Calculated properties

[HSE] Ti3Cu in Fm-3m: spin polarization near the Fermi level = -3.33 %, VRH shear modulus G = 54.75 GPa, VRH-averaged elastic modulus E = 141.2 GPa, elastic stiffness coefficient c11 = 150.2 GPa, elastic stiffness coefficient c12 = 93.06 GPa, elastic stiffness coefficient c44 = 84.43 GPa
[r²SCAN] LaTi2GaC in P4/mmm: spin polarization near the Fermi level = 32.32 %, maximum spin magnetic moment on a single atom = 0.568 Bohr magnetons
[WC] Na2TiCrS4 in P2/m: spin polarization near the Fermi level = 78.51 %, maximum spin magnetic moment on a single atom = 3.199 Bohr magnetons
[WC] Au2CrO2 in P-3m1, -1% biaxial strain in the (0001) plane: spin polarization near the Fermi level = 86.19 %, maximum spin magnetic moment on a single atom = 2.344 Bohr magnetons
[r²SCAN] cubic BaFeO3 in Pm-3m, biaxial ε_∥ = +2.4%, (111) plane (remark: doubtful): spin polarization near the Fermi level = 79.21 %
[r²SCAN] Cu2Sb-type manganese aluminum germanide, +2% strain along [001], no Poisson relaxation (remark: doubtful: two programs disagree under PBEsol): spin polarization near the Fermi level = 47.73 %, tension-positive uniaxial stress = 4.728 GPa
[HSE] MnPd7 in Fm-3m (remark: not the ground state; doubtful): spin polarization near the Fermi level = -71.68 %